DFT results

When WMo3N4 [P-6m2] is calculated with MACE-MPA-0 (machine-learned potential), the volume is 10 Å³ per atom.

We ran PET-MAD-S 1.6+D3(BJ) (machine-learned potential) on MgZnSe₂ [No. 156] and found that its lowest optical phonon at the zone centre (negative if imaginary) is 54.70 cm⁻¹, its mean lattice thermal conductivity at 300 K is 15.62 W/(m K), its lattice thermal conductivity across the c axis at 300 K is 16.34 W/(m K), its lattice thermal conductivity along the c axis at 300 K is 14.18 W/(m K) and its mean lattice thermal conductivity at 300 K with a single isotope of each element is 16.81 W/(m K).